Q: What does r²SCAN+D3(BJ)-ATM give for the (11-20) surface of Li2ZrF6 in P-31m (10.0 Å film)?
A: The valence band maximum below the vacuum level is 8.71 eV.